Calculated properties

formula & symmetry & case & functional & remark & result & expt. \\
\hline
Co-Cu-Al compound CoCuAl$_3$ & R3m, rhombohedral & neutral aluminum vacancy (next to 3 Co), 35-atom cell, chemical potentials of the pure elements & SevenNet-l3i5 (machine-learned potential) & - & E$_f$ 1.33 eV & - \\
CrO$_8$RbS$_2$ & P$\bar{3}$, trigonal & tellurium at the sulfur position, 1 in every 6 substituted & mBEEF & - & cell spin magnetic moment 9 μB; max. atomic spin moment m$_s$ 2.892 μB & - \\
NiAu3 & P4/mmm & (110) surface, 6.1 Å film & EAM (force field) & - & surface energy σ 1.14 J/m2 & - \\
Ru-Co-Ir compound Ru$_4$CoIr$_7$ & C2, monoclinic & - & MACE-MPA-0 (machine-learned potential) & - & ω$_{max}$(Γ) of the simulation cell 194.3 cm^-1; excess enthalpy over a mechanical mixture of Immm RuCo$_2$ and Immm RuIr$_2$ -1.283 meV per atom & - \\
HfSnSe2Te2 & P3m1 & Br substituting for Te (next to 3 Hf), 1 in 8 & LAK & - & density of states within about 0.4 eV of the Fermi energy 0.266 states/eV per atom & - \\
ordered LaNiSb$_{0.5}$P$_{0.5}$ & P$\bar{6}$m2, hexagonal & neutral phosphorus vacancy, 24-site supercell & r2SCAN meta-GGA & - & density of states within about 0.4 eV of the Fermi energy 0.583 states/eV per atom & - \\
Mn$_2$Co$_4$Ga$_2$C (manganese cobalt gallium carbide) & I4/mmm, tetragonal & (101) face, film 8.4 angstroms in thickness & HSE06 hybrid DFT & - & magnetic moment per atom 1.33 Bohr magnetons per atom & - \\
CdI$_2$ (cadmium iodide) & - & neutral cadmium vacancy in a sheet, 36-site supercell & HISS & - & electron affinity (EA) 7.08 eV & - \\
ordered Na$_{0.25}$Li$_{0.75}$TiIrSn & P$\bar{4}$3m, cubic & - & HSE06 hybrid DFT & - & volume per atom 15.6 Å³ per atom & - \\
A15 Nb$_3$Sb & - & - & r2SCAN meta-GGA & - & lattice parameter a 5.278 Å & a = 5.264 Å (β-W) \\
Mn-Co-Sn compound MnCo$_2$Sn & P4/mmm, tetragonal & neutral tin vacancy, 32-atom cell, chemical potentials of the pure elements & DFT (PBEsol) & - & E$_f$ 3.40 eV & - \\
NaCaYF$_6$ (sodium calcium yttrium fluoride) & P3, trigonal & neutral fluorine self-interstitial, 27-atom cell, chemical potentials of the pure elements & MS1 & doubtful: it includes the strain energy of another functional's geometry & E$_f$ 0.90 eV & - \\